{"compound": "CeFe4B4", "space_group": "P4_2/n", "system": "osmium substitutional on iron, 12.5% Os substitution", "method": "DFT-HSE06", "calculated largest spacing between adjacent energy levels near the Fermi level [eV]": 0.640, "calculated electronic gap between occupied and empty levels [eV]": 0.640}
{"compound": "Cu5Co2PtNi6", "space_group": "Cm", "method": "EAM (force field)", "Debye temperature from elastic constants [K]": 373.3}
{"compound": "V2Mo3Cr4", "space_group": "P-3m1", "system": "(10-10) facet, d_slab = 10.9 Å", "method": "DFT-HSE06", "calculated E_gap [eV]": 0.0}
{"compound": "HfZr2SiC4", "space_group": "P3m1", "system": "(11-20) facet, d_slab = 6.9 Å", "method": "DFT-r2SCAN", "surface energy γ [J/m2]": 1.6}
{"compound": "RhZn7", "space_group": "Fm-3m", "method": "r2SCAN+D3(BJ)-ATM", "density of states within about 0.4 eV of the Fermi energy [states/eV per atom]": 0.323}
{"compound": "HNiOCl", "space_group": "P6_3mc", "system": "(11-20) facet, d_slab = 6.6 Å", "method": "DFT-r2SCAN", "ionization potential (IP) [eV]": 6.8}
{"compound": "BeZn2Te3", "system": "(100) film, about 8 Å thick ({110} on the underlying cubic axes), with O for the outermost Te", "method": "HISS", "calculated E_gap [eV]": 2.3}
{"compound": "SrO2 (strontium dioxide)", "space_group": "Pnma", "method": "DFT-HSE06", "median optical transition energy E_med [eV]": 11.51}
{"compound": "CuInBrI3", "space_group": "P1", "system": "cadmium substitutional on indium, site fraction 1/5", "method": "DFT-r2SCAN", "a [Å]": 6.184, "unit cell dimension b [Å]": 6.276, "lattice constant c [Å]": 7.252, "⟨dNN⟩ (dopant site, 4-fold coordination) [Å]": 2.764, "relative change in mean atomic volume [%]": -1.222}
{"compound": "VPd6Cu5", "space_group": "Cmmm", "method": "PET-OMat-S (machine-learned potential)", "heat of formation [eV atom⁻¹]": -0.2}
{"compound": "Mg4PdAg2Sn", "space_group": "R-3m", "system": "neutral silver-site vacancy, pure-element reservoirs, 32-atom supercell", "method": "r2SCAN+rVV10", "energy of formation [eV]": 0.4}
{"compound": "Fe2P-type dipalladium silicide", "system": "manganese substitutional on silicon (site 1 of 2), 16.7% Mn substitution", "method": "MS-PBEl", "density of states within about 0.4 eV of the Fermi energy [states/eV per atom]": 0.325, "spin polarization P close to the Fermi level [%]": 4.79, "net spin magnetization integrated over the cell [μ_B]": 4.767, "highest spin moment of any atom [μ_B]": 4.165}
{"compound": "Ta4AlSi", "space_group": "P4/mcc", "system": "neutral silicon-site vacancy, pure-element reservoirs, 24-atom supercell", "method": "DFT-HSE06", "remark": "doubtful: it includes the strain energy of another functional's geometry", "energy of formation [eV]": 3.7}
{"compound": "AgSn4Sb5", "space_group": "I4/mmm", "method": "optB88-vdW", "density of states within about 0.4 eV of the Fermi energy [states/eV per atom]": 0.517}
{"compound": "LaNi2Zn5", "space_group": "Immm", "method": "DFT-r2SCAN", "density of states within about 0.2 eV of the Fermi energy [states/eV per atom]": 0.513}
{"compound": "Sc5Rh2Au", "space_group": "Fmmm", "system": "neutral Au vacancy, 32-atom cell, from the pure elements", "method": "r2SCAN+SOC", "remark": "doubtful: it includes the strain energy of another functional's geometry", "energy of formation [eV]": 3.1}
{"compound": "Ti2InN", "space_group": "R3m", "system": "neutral indium-site vacancy, 28-site supercell", "method": "DFT-PBEsol", "density of states within about 0.4 eV of the Fermi energy [states/eV per atom]": 0.630}
{"compound": "Sc2Sn3Bi", "space_group": "I4_1/amd", "system": "zinc substitutional on tin (next to 2 Bi, 6 Sc and 4 Sn), site fraction 1/12", "method": "DFT (LDA)", "density of states within about 0.4 eV of the Fermi energy [states/eV per atom]": 0.490}
{"compound": "Mg3La3Au2In", "space_group": "P-62m", "system": "(10-10) facet, d_slab = 19.6 Å", "method": "r2SCAN+SOC", "remark": "doubtful: it includes the strain energy of another functional's geometry", "surface energy γ [J/m2]": 1.0}
{"compound": "CaYPt2", "space_group": "P4/mmm", "system": "neutral yttrium on the platinum site, pure-element reservoirs, 32-atom supercell", "method": "DFT-PBEsol", "remark": "doubtful", "energy of formation [eV]": 2.8}
{"compound": "BaSrPt2Te2", "space_group": "Imm2", "method": "DFT-HSE06", "calculated E_gap [eV]": 0.0}
{"compound": "SnSeCNF", "space_group": "Pnma", "method": "optPBE-vdW", "average volume per atom [Å³ per atom]": 22}
{"compound": "B4PAs2Sb", "space_group": "R3m", "system": "(11-20) facet, d_slab = 3.4 Å", "method": "HISS+SOC", "calculated E_gap [eV]": 2.4}
{"compound": "NiCuIn4", "space_group": "P4/mmm", "method": "DFT-PBEsol", "heat of formation [eV atom⁻¹]": -0.1}